Simulation summary

| Compound | Symmetry | Case | Method | Remark | Result |
|---|---|---|---|---|---|
| the aqueous cleavage of the Si-Ge bond of SiH2(GeH3)-GeH3 (a cluster model of SiGe) by F⁻ | - | 4 further explicit waters, etchant at 1 mol/L, associative path | ωB97M-V/SMD//B3LYP-D4 | this method missed its lab check | electronic energy of the product complex relative to the isolated reactants -69.3 kJ/mol |
| metathesis reaction ReCl5 + BH3 → ReHCl4 + BH2Cl in the gas phase | - | - | PBE0-D3(BJ)//ωB97X-D3(BJ) (ωB97X-V for some structures) | not checked against measurements; strong spin-orbit coupling is left out | relative enthalpy of the triplet transition state for step 2 of 2 at 298 K (separated reactants = 0) -42.5 kJ/mol |
| β-phase Si3N4 (0001) surface with areal densities of 6.0 NH2/nm² and 6.0 NH/nm² | - | band of the wag of NH2 bonded to Hf and Si (mixed with the skeletal bend at Si bonded to four N; the lower in wavenumber of 2 such; one mode per cell) at the reacting site after the step N-HfCl(NH2)2* + NH3 → N-Hf(NH2)3* + HCl (earlier: HfCl4 binds at N-H and loses Cl as HCl, then NH3 replaces the grafted group's Cl with NH2, releasing HCl (twice)), 1.5 nm² supercell | rev-vdW-DF2 | not checked against measurements; the product may have lower forms; less sure, as it couples to atoms that were held | absolute IR intensity A per cell (E-field perpendicular to the surface) 5.2 km/mol |
| wurtzite GaN | P63mc | Al on Ga's site next to Mn on Ga's site, charge +1, spin 3/2, about C1 symmetry, nucleus: Ga with 4 N at 1.93 to 1.95 Å, 3.24 Å from the atom with the most spin | PBEsol on HSE06 geometries | - | ⁶⁹Ga quadrupolar coupling constant CQ 7.73 MHz; net unpaired spin inside the atomic Voronoi polyhedron 0.018 electrons |
| inward diffusion of H at the Si-terminated ZrSi2(021) surface | - | axes c < a < b, the most weakly bound atom of an adsorbed layer of 9.8 H atoms/nm² (6 per cell), with the others left on the surface, from its most stable site up to 2.58 Å deep to that 2.58 to 5.16 Å deep | rev-vdW-DF2 | not checked against measurements | overall activation energy (no ZPE) 0.36 eV; barrier zero-point correction ΔZPE -0.03 eV; pre-exponential factor at 300 °C 8.9e+12 s⁻¹ |
| NbOI2-type TaOBrI monolayer with Br-bridged metal dimers (Br and I alternating on the bridges) | - | initialized with a polar distortion and relaxed | r²SCAN+rVV10 | not checked against measurements; it has no polar well | theoretical electronic band gap 1.14 eV |
| gaseous Hf(CH2tBu)Cl3 | - | name: trichloro(neopentyl)hafnium | binary-encounter-Bethe (BEB) theory on G0W0 levels//ωB97X-D3(BJ) | not checked against measurements | peak electron-impact TICS 28.8 Å²; E(σ_max) for electron-impact ionization 70 eV |
| α-cristobalite SiO2(101) with 4.9 Q³ silanols/nm² | - | O atom (in a molecule with no bond to the surface; bonded to C and Sb; accepting an H bond from O; one of 3 alike) of intact adsorbed Sb(OEt)3, surface coverage 0.61 nm⁻² | PBEsol ΔSCF on r²SCAN+rVV10 geometries | not checked against measurements; less sure, as electrons probably drifted into a level that the hole pulls down | core-level O 1s binding-energy shift (relative to O bonded to C and Sb in gaseous Sb(OEt)3) 0.15 eV |
| Ga vacancy with added H near the interface of amorphous SiO2 on β-Ga2O3(-201) | - | 2.5 Å into β-Ga2O3 from interface 1 | HISS | one site in one model; a metastable level in HSE06; the same calculation in HSE06 missed its lab check | Fermi-level position of the -1/-2 charge-state crossover above the β-Ga2O3 VBM 2.58 eV |
| Cu2O | No. 224 | Cl replacing O, N↑ − N↓ equivalent to 0 μB at q = +1 and 1 μB at q = 0 | HISS | it has rearranged away from the named sites; one charge is never the lowest (negative U); such values missed their lab check | lattice relaxation energy in charge state +1, starting from the relaxed structure of charge state 0 1.44 eV |
| InP | - | As replacing In, N↑ − N↓ equivalent to 0 μB at q = +2 and 1 μB at q = +1 | HISS | from an extrapolated curve; such barriers missed their lab check, and real ones can be far lower | classical e⁻ capture barrier (CCD curve crossing, q_initial = +2) 0.33 eV |
| 4H-SiC(0001) surface with each topmost Si atom terminated by one OH group | - | band of the symmetric N-C stretch of CH3 bonded to N (3 modes per cell) at the reacting site after the step O-H* + Hf(NMe2)4 → O-Hf(NMe2)3* + HNMe2, 1.0 nm² supercell | r²SCAN+rVV10 | an idealized termination; the product may have lower forms | intensity-weighted band center in the harmonic approximation 959 cm⁻¹ |